| compound | symmetry | method | C_abs/V of a small sphere in water (400–700 nm) [μm²/μm³] | C_abs/V of a small sphere in water (700–1350 nm) [μm²/μm³] |
|---|---|---|---|---|
| Y4SnTe2S | Imma, #74 | r2SCAN+rVV10 | 18 | 12 |
| Ni2Ge (dinickel germanide) | P-1, #2 | r²SCAN | 18 | 5.0 |
| LaMgRhSn2 | P4/nmm, #129 | r²SCAN | 18 | 6.3 |
| MgRh2In2 | Imma | r²SCAN | 24 | 6.8 |
| LuRhGe | Pnma, #62 | r²SCAN | 15 | 6.2 |
| PtAu | R-3m, #166 | r²SCAN | 18 | 4.0 |
| BaCaGa2Si2 | P6_3/mmc, #194 | r²SCAN | 13 | 8.2 |
| YPd2Sn2 | I4/mmm, #139 | r²SCAN | 23 | 7.4 |
| NiAs-type vanadium monophosphide | P6_3/mmc, #194 | r²SCAN | 14 | 4.4 |
| Ti3VCo2 | P4/mmm, #123 | r²SCAN | 9.3 | 4.5 |
| Mg3Zn2Sn | P4/mmm, #123 | r²SCAN | 8.5 | 1.1 |
| Mg2IrPd | Fm-3m, #225 | r²SCAN | 22 | 4.5 |
| Pd3Cu2Zn | P4/mmm, #123 | r²SCAN | 20 | 4.5 |
| Sc6Ge2SiSe3 | C2/m, #12 | r²SCAN | 17 | 5.5 |
| Ca2Ni2Ge | C2/c, #15 | r²SCAN | 23 | 4.8 |
| YAu2Si2 | P4/nmm, #129 | r²SCAN | 13 | 5.4 |
| Mg3In12Bi | P4/mmm, #123 | r²SCAN | 4.1 | 1.0 |
| LaNiSb2 | P4/nmm, #129 | r²SCAN | 19 | 6.8 |
| ScAg8Al4 | I4/mmm | r²SCAN | 17 | 4.5 |
| ZrRhAl | Pnma, #62 | r²SCAN | 13 | 4.8 |
| NiRhPd | I4mm, #107 | r²SCAN | 12 | 2.4 |
| TiCuGe2 | P4/nmm, #129 | r²SCAN | 11 | 4.0 |
| Pd3Au2B | Immm, #71 | r²SCAN | 22 | 5.7 |
| Ni6IrPd | P4/mmm, #123 | r²SCAN | 12 | 3.2 |
| CaLaRh2In4 | Amm2, #38 | r²SCAN | 16 | 6.7 |
| La6Rh2IrTe3 | C2/m | r2SCAN+rVV10 | 10 | 7.0 |
| Pd3AuGa4 | R3, #146 | r²SCAN | 13 | 4.3 |
| Ni3GaB | P6_3/mmc, #194 | r²SCAN | 20 | 6.2 |
| Sr3In3Ga2 | Cmcm, #63 | r²SCAN | 13 | 4.1 |
| Hf2TiP2 | P4/mbm, #127 | r²SCAN | 14 | 5.6 |
| Sc5CdZn4 | P4/mmm, #123 | r²SCAN | 18 | 6.8 |
| YNiCu3 | Cmcm, #63 | r²SCAN | 20 | 5.7 |